Computed values

r2SCAN+rVV10 gives PdOsS3 in P2/m, No. 10 a net magnetic moment μ of 0.00 μB per atom.
DFT-r2SCAN predicts that BaAu2NbS4 in Cm has a net magnetic moment μ of 0.02 μB per atom.
r2SCAN+rVV10 gives CuCoIn2Se5 in P1, No. 1 (remark: the magnetic order is undecided) a net magnetic moment μ of 0.03 μB per atom.
DFT-r2SCAN gives Zr4C3 in P2/c, No. 13 a net magnetic moment μ of 0.00 μB per atom.
DFT-r2SCAN gives BaScF in P4mm, No. 99 (remark: the magnetic order is undecided) a net magnetic moment μ of 0.13 μB per atom.
r2SCAN+rVV10 gives Zr3Se5 in P3m1 a net magnetic moment μ of 0.00 μB per atom.
DFT-r2SCAN predicts that Ca2MoCu in Pmc21 has a net magnetic moment μ of 0.00 μB per atom.
r2SCAN+rVV10 gives RhSbTeO6 in Cc, No. 9 a net magnetic moment μ of 0.00 μB per atom.
r2SCAN+U gives NaGaCr2O4 in P21/m, No. 11 a net magnetic moment μ of 0.00 μB per atom.
DFT-r2SCAN gives In3GaAl4As8 in P-42m a net magnetic moment μ of 0.00 μB per atom.
DFT-r2SCAN predicts that Al2Si in Pmma has a net magnetic moment μ of 0.00 μB per atom.
DFT-r2SCAN gives Ru3O8 in P21/c, No. 14 a net magnetic moment μ of 0.00 μB per atom.
r2SCAN+U gives Lu2NiO4 in Fd-3m, No. 227 a net magnetic moment μ of 0.00 μB per atom.
DFT-r2SCAN gives Ni2Pd6Sb in C2/m, No. 12 (remark: the magnetic order is undecided) a net magnetic moment μ of 0.00 μB per atom.
r2SCAN+U predicts that In2CrO3 in C2/m, No. 12 has a net magnetic moment μ of 0.00 μB per atom.
r2SCAN+rVV10 predicts that Cu2MnHfS4 in P21/c, No. 14 has a net magnetic moment μ of 0.00 μB per atom.
r2SCAN+rVV10 predicts that La2Te3 in I-42d, No. 122 has a net magnetic moment μ of 0.00 μB per atom.
r2SCAN+U predicts that AlRuVO5 in P21/c, No. 14 has a net magnetic moment μ of 0.00 μB per atom.
r2SCAN+U predicts that NiCoScF7 in C2221, No. 20 has a net magnetic moment μ of 0.00 μB per atom.
DFT-r2SCAN predicts that Ni6GeSi in P4/mmm (remark: the magnetic order is undecided) has a net magnetic moment μ of 0.03 μB per atom.
DFT-r2SCAN gives BaAu3GaS4 in C2/m, No. 12 a net magnetic moment μ of 0.00 μB per atom.
r2SCAN+rVV10 predicts that Y2Sc2ZrP3 in I4mm, No. 107 (remark: the magnetic order is undecided) has a net magnetic moment μ of 0.00 μB per atom.
r2SCAN+U predicts that GaVO3 in Pna21, No. 33 has a net magnetic moment μ of 0.00 μB per atom.
r2SCAN+rVV10 predicts that RbCaSb in P4/nmm has a net magnetic moment μ of 0.00 μB per atom.